Calculated properties

## monoclinic HfO2, oxygen-site tellurium (Te_O), charge +1, spin 1/2, on the O site with 3 Hf at a mean 2.08 Å, about C1 symmetry, nucleus: O with 3 Hf at 2.05 to 2.16 Å, 3.18 Å from the atom with the most spin
r2SCAN on HSE06 geometries results
remark: this charge is never the stable one; in a test radical the isotropic part was over 25% off the all-electron value
isotropic ¹⁷O hyperfine coupling a: -11.1 MHz
axial ¹⁷O hyperfine coupling b (A∥ = a + 2b): -3.60 MHz

## α-cristobalite SiO2(101) with 4.9 single silanols per nm², N atom (in a molecule with no bond to the surface; bonded to 2 C and Zr; accepting an H bond from O; one of 3 alike) of intact adsorbed ZrCp(NMe2)3, coverage 0.61 per nm²
PBEsol ΔSCF on r2SCAN+rVV10 geometries results
remark: its lab check passed, but had no case like this; at best metastable, as a reacted form is lower
core-level N 1s binding energy (from the vacuum level of the adsorbate-free surface, calibrated to one measured line): 403.72 eV

## gas-phase ion-pair formation e⁻ + BMe2(tBu) → BMe(tBu)⁺ + CH3⁻ + e⁻
CCSD(T)//ωB97X-D3(BJ) results
remark: not checked against measurements
thermochemical threshold energy at 0 K: 10.17 eV

## individual N atom on the (111) surface of Au
transition-state theory on PBEsol with r2SCAN+rVV10's prefactor results
remark: the same calculation in r2SCAN+rVV10 missed its lab check on barriers
rate per path of hopping in the easiest direction (25 °C): 27 s⁻¹
rate per path of hopping in the easiest direction (100 °C): 5700 s⁻¹
rate per path of hopping in the easiest direction (250 °C): 2.5e+06 s⁻¹
rate per path of hopping in the easiest direction (400 °C): 7.5e+07 s⁻¹

## ordered Hf0.5Zr0.5O2 [Pc, No. 7], defect pair of hafnium-site lanthanum and hafnium-site yttrium (La_Hf–Y_Hf), ordered alloy, lowest-energy configuration for each charge state
DFT-HSE06 results
remark: not checked against measurements
lowest principal value of the elastic dipole (positive if it expands the crystal) (charge 0): 23.2 eV
middle principal value of the elastic dipole (positive if it expands the crystal) (charge 0): 26.5 eV
highest principal value of the elastic dipole (positive if it expands the crystal) (charge 0): 31.4 eV

## the reaction WF6(g) + 3 CH3CH2OH(g) → W(s) + 3 CH3CHO(g) + 6 HF(g)
ωB97M(2) with measured sublimation enthalpies results
remark: the same calculation in ωB97M-V missed its lab check
reaction enthalpy at 298 K: 4.43 eV

## amorphous oxide with a metal composition of In:Ga:Zn = 1:1:2, O atom (bonded to 2 Ga and 1 Zn; 2.83 Å from the defect) at interstitial H (charge +1; as a hydroxyl; nearest metals Zn at 2.4 Å, Zn at 2.6 Å, Ga at 2.6 Å, In at 2.8 Å and Ga at 2.8 Å)
LAK on r2SCAN geometries results
remark: such values missed their lab check; a learned potential made the glass
quadrupole coupling C_Q of ¹⁷O: 5.11 MHz

## a Ga vacancy near the interface of pseudomorphic In0.5Ga0.5As on InP(001), 8.1 Å into the In0.5Ga0.5As from interface 1, at a site bonded to 4 As
DFT-HSE06 results
remark: one site in one model; one charge is only metastable; this method missed its lab check
vertical level above valence band of In0.5Ga0.5As (charge -2 to -3): 0.68 eV
relaxation energy after the vertical transition (charge -2 to -3): 0.14 eV
vertical level above valence band of In0.5Ga0.5As (charge -3 to -2): 0.42 eV
relaxation energy after the vertical transition (charge -3 to -2): 0.12 eV
mass-weighted displacement ΔQ between the charge states (-2/-3): 2.7 amu^½ Å

## Zn on Si's site near the interface of amorphous SiO2 on amorphous InGaZnO4, 0.8 Å into the amorphous SiO2 from interface 2, at a site bonded to 4 O
DFT-HSE06 results
remark: one site in one model; includes a wider rearrangement of the stack; involves a charge at which the stack's own anions bond to each other; not converged with the cell's size; this method missed its lab check; includes rebonding
mass-weighted displacement ΔQ between the charge states (0/-2): 25.3 amu^½ Å

## a-Al2O3 surface, no adsorbates, ligand transfer O* + NbCl5 → O-NbCl4* + Cl*, which hands Cl to a top Al atom (originally bonded to 3 O), 1.11 nm^2 surface supercell
RPBE//r2SCAN+rVV10 results
remark: not checked against measurements; a higher saddle may lie on the way; a ligand has nearly transferred in the adsorbed state; one patch of a glass that a learned potential made
activation barrier (from the adsorbed state): 0.98 eV

## oxygen interstitial near the interface between orthorhombic Hf0.5Zr0.5O2(100) and amorphous SiO2, 0.4 Å into the orthorhombic Hf0.5Zr0.5O2 from interface 1, bonded to 1 Hf + 2 O at charge +2, bonded to 1 Hf + 1 Si + 1 Zr at charge -2
HISS results
remark: one site in one model; shallow levels aren't counted; the defect moves or rebonds away from this site; its depth differs with its charge
stable charge with the Fermi level at the VBM of orthorhombic Hf0.5Zr0.5O2: 2 e
stable charge with the Fermi level at the CBM of orthorhombic Hf0.5Zr0.5O2: -2 e

## HfSiO4 [I41/amd], P on Si's site next to Ti on Hf's site, charge 0, spin 1/2, about C2v symmetry, nucleus: Si with 4 O at 1.63 Å, 3.5 Å from the atom with the most spin, mean of 2 alike
DD-PBE0 on HSE06 geometries results
remark: the isotropic part lacks core polarization
isotropic ²⁹Si hyperfine coupling a: -4.32 MHz
axial ²⁹Si hyperfine coupling b (A∥ = a + 2b): -0.59 MHz

## gas-phase reaction Ru(C2H5)Cp(CO)2 + cyclo[OSiH2OSiH2OSiH2OSiH2] → Ru(OSiH2OSiH2OSiH2OSiH2CH2CH3)Cp(CO)2, second reactant: a molecular model of a siloxane ring of four Si; surface modeled: silica
ωB97X-D3(BJ) results
zero-point contribution to the activation enthalpy (from separated reactants, singlet path): -1.0 kJ/mol

## one Ar atom on free-standing graphene with a divacancy
r2SCAN+rVV10 results
remark: r2SCAN+rVV10 missed its lab check on the few such cases measured
adsorption energy (in its physisorption well, negative if bound): -0.110 eV

## β-Si3N4 [P63/m, No. 176], defect pair of silicon-site aluminum and silicon-site carbon (Al_Si–C_Si), total magnetic moment 2 μB for q = +1 and 1 μB for q = 0
DFT-r2SCAN results
remark: the same atoms are lower as another defect; one charge would lose its carrier to a band; this method missed its lab check
transition level above valence band (+1/0): -0.31 eV
transition level below conduction band (+1/0): 5.30 eV

## rutile TiO2, titanium-site chromium (Cr_Ti), charge 0, spin 1, about C2 symmetry, nucleus: Ti with 6 O at 1.85 to 2.09 Å, 3.55 Å from the atom with the most spin, mean of 2 alike
DFT-HSE06 results
remark: hardly checked against measurements for such a metal
isotropic ⁴⁷Ti hyperfine coupling a: -0.90 MHz
axial ⁴⁷Ti hyperfine coupling b (A∥ = a + 2b): -0.24 MHz